Simulation summary

SevenNet-l3i5 (machine-learned potential) run on Hf1 Zn3 Zr2 (P4/mmm, No. 123), neutral Zr monovacancy (V_{Zr}), pure-element reservoirs, 24-atom supercell (remark: doubtful: it relaxed to a cell whose proportions differ from the given one's by over 8%) finished: ΔE_f = 2.07 eV
MS0 run on As7 In8 Sb1 (R3, No. 146), neutral As-on-In antisite (As_{In}) (site 1 of 4), pure-element reservoirs, 32-atom supercell (remark: doubtful: it includes the strain energy of another functional's geometry) finished: ΔE_f = 0.98 eV
PBEsol run on CsRbNa2Se2 (P4mm), neutral Na interstitial, 24-atom cell, from the pure elements finished: ΔE_f = 1.75 eV
r2SCAN+D3(BJ) run on MgSc6Cu5 (Cmmm), neutral Cu vacancy (site 3 of 3), 36-atom cell, from the pure elements finished: ΔE_f = 1.20 eV